With EAM (force field), we obtain for the (110) surface of Ta3Ti in Fm-3m (7.0 Å film) a surface energy of 1.82 J/m2.
Calculations on the (110) nickel surface (3.7 Å film) with LDA (remark: doubtful: it includes the strain energy of another functional's geometry) yield a surface energy of 3.42 J/m2. Experiment gives Ni (Fm-3m) a mean surface energy of 2.28 J/m².
With PBE, we obtain for the (010) monoclinic AlAs6In5 surface in Cm (6.4 Å film) (remark: doubtful: it includes the strain energy of another functional's geometry) a surface energy of 0.50 J/m2.
With PET-OMat-S (machine-learned potential), we obtain for the (001) monoclinic Ge3NbSi3Ta2 surface in C2 (20.0 Å film) a surface energy of 1.71 J/m2.
Calculations on the (110) surface of zinc-blende InP in F-43m (4.2 Å film) with PBEsol+D3(BJ) (remark: doubtful: it includes the strain energy of another functional's geometry) yield a surface energy of 0.79 J/m2. Experiment gives it a surface energy of 0.86 J/m² ((110) face, fracture surface energy).
With PBE+U, we obtain for the (100) tetragonal ordered SrHf0.5Ti0.5O3 surface in I4/m (11.2 Å film) (remark: doubtful: it includes the strain energy of another functional's geometry) a surface energy of 1.17 J/m2.
Calculations on the (10-10) hexagonal AgGeSc surface in P-62m (15.7 Å film) with PBEsol yield a surface energy of 1.62 J/m2.
Calculations on the (100) surface of CoCuAl2 in Pmn21 (4.1 Å film) with PBE (remark: doubtful: it includes the strain energy of another functional's geometry) yield a surface energy of 1.31 J/m2.
With PBE, we obtain for the (100) orthorhombic GaO3Sc surface in Pnma (8.1 Å film) a surface energy of 1.33 J/m2.
Calculations on the (110) surface of Li4NH in I41/a (8.5 Å film) with PET-MAD-S 1.6 (machine-learned potential) yield a surface energy of 0.91 J/m2.
Calculations on the (001) surface of WMo2Ge4Si2 in C2/m (6.2 Å film) with SevenNet-l3i5 (machine-learned potential) yield a surface energy of 1.18 J/m2.
Calculations on the (110) cubic magnesium silicide surface (11.2 Å film) with RPBE (remark: doubtful: it includes the strain energy of another functional's geometry) yield a surface energy of 0.75 J/m2.
With MEAM (force field), we obtain for the (111) surface of isoferroplatinum (FePt3) (6.7 Å film) (remark: not the ground state) a surface energy of 2.11 J/m2.
With RPBE, we obtain for the (001) scheelite-type zirconium orthosilicate surface (10.6 Å film) (remark: doubtful: it includes the strain energy of another functional's geometry) a surface energy of 0.76 J/m2.
With PET-OMat-S (machine-learned potential), we obtain for the (11-20) surface of CoZn in P-6m2 (7.7 Å film) a surface energy of 1.41 J/m2.
Calculations on the (001) surface of HfTa2Si6 in C222 (6.6 Å film) with PBEsol yield a surface energy of 2.60 J/m2.
With PBEsol, we obtain for the (001) monoclinic Al4GeO8 surface in C2/m (7.6 Å film) a surface energy of 1.49 J/m2.
With PBEsol, we obtain for the (0001) beta-silicon nitride surface (7.3 Å film) a surface energy of 2.92 J/m2. When Si3N4 (phase not stated) is measured, the mean surface energy is 1.8 J/m² (clean powder surface).
Calculations on the (11-20) zinc(II) oxide surface (6.6 Å film) with LDA (remark: doubtful: it includes the strain energy of another functional's geometry) yield a surface energy of 1.12 J/m2.
With PBE, we obtain for the (0001) surface of trigonal Te in P3121 (21.8 Å film) a surface energy of 0.39 J/m2.
Calculations on the (11-20) rhombohedral BrMg2P surface in R3m (16.9 Å film) with LDA (remark: doubtful: it includes the strain energy of another functional's geometry) yield a surface energy of 0.42 J/m2.
With PBE, we obtain for the (001) FeSi-type cobalt monosilicide surface (8.8 Å film) (remark: doubtful: it includes the strain energy of another functional's geometry) a surface energy of 1.87 J/m2.
With PBEsol, we obtain for the (100) tetragonal BaIn4 surface in I4/mmm (7.4 Å film) a surface energy of 0.61 J/m2.
Calculations on the (10-10) hexagonal zinc(II) selenide surface (3.5 Å film) with PBE yield a surface energy of 0.22 J/m2. As measured, ZnSe (F-43m) has a surface energy of 0.6 J/m² ((110) face, fracture energy, fracture experiments).